DFT results

According to RPBE//rev-vdW-DF2, the reaction Ir(EtCp)(chd)* + O* → Ir(cyclo[CH2CHCHCHCHCH])(EtCp)* + OH* on Ir(100) (chd: 1,3-cyclohexadiene) (remark: this method puts whole depositions too far uphill; an adsorbed state has a lower form, perhaps behind a barrier; an adsorbate's ring lies on the surface, and has nearly left its metal) has a reaction energy (each species adsorbed separately) of -2.49 eV.
At the RPBE//r2SCAN+rVV10 level, the reaction SiH3* + H* → SiH4(g) (recombinative desorption) at an adatom and the nearest rest atom (N-SiH3 and In-H) on InN(0001)-2x2 (N adatoms, otherwise H-covered) (1.30 nm² cell) (remark: not checked against measurements; the reference surface relaxed to a lower form) shows a reaction energy (to the adsorbed products, before desorption) of 2.46 eV.
According to r2SCAN+rVV10, the reaction O-Mg(C5H5)* + O3 → O-Mg(C5H5O3)* (oxidant's insertion; following O-H* + MgCp2 → O-Mg(C5H5)* + CpH; the grafted Mg is bonded to one O and two OH of the surface) on hydroxylated MgO(111), with 13.1 bridging OH per nm² (0.91 nm² cell) (remark: not checked against measurements) has a reaction energy (from the separated reactants to the product) of -1.23 eV.
According to r2SCAN+rVV10, the reaction O-H* + AlMe3 → O-AlMe2* + CH4 (first ligand exchange) on GaN(0001) with OH on 75% and H2O on 25% of the top-layer Ga atoms (1.05 nm² cell) (remark: not checked against measurements; the polar slab has an unscreened field) has a reaction energy (from the separated reactants to the separated products) of -2.88 eV, a reaction energy (from the separated reactants to the separated products, at the best site found) of -3.00 eV, a reaction energy (from the separated reactants to the adsorbed products, before desorption) of -3.07 eV and a desorption energy of the gaseous product of 0.19 eV.